Simulation summary

Compound	Space group	Method	Remark	Energy of formation [eV per atom]
Rh₂FeHf₃	P4/mmm	PBEsol	-	-0.66
ZnCuNiTi	F4̄3m	PET-OMat-S (machine-learned potential)	-	-0.27
Li₂KCsSe₂	P4mm	r2SCAN	-	-1.39
AgInSiSe4	I-4	mBEEF	-	-0.47
AlRbSbH	P3m1	LDA	-	-0.43
Mg3BeP2O	P4/mmm	r2SCAN	-	-0.95
Ca₂Sr₆N₄Se	R3m	WC	doubtful: it includes the strain energy of another functional's geometry	-1.06
SrCa2Zn	P4/mmm	r2SCAN	-	-0.09
MoHgN₂	P6₃mc	RPA@r2SCAN	doubtful: it includes the strain energy of another functional's geometry	0.17
Ni2Ga2Sn	P-3m1	PBEsol	-	-0.30
Al₅N₂P₃	R3m	HSE06	doubtful: it includes the strain energy of another functional's geometry	-0.70
NbAlO₄	I4̄m2	r2SCAN	-	-3.07
HfZrTi2N4	Cmmm	r2SCAN	-	-1.88
BaPb3Te4	Cmmm	LDA	doubtful: it includes the strain energy of another functional's geometry	-0.68
Ge₂ScSbSe₅	R3m	rVV10	-	-0.61
In₈AuAg₃	Pm3̄m	OFR2	doubtful: it includes the strain energy of another functional's geometry	-0.11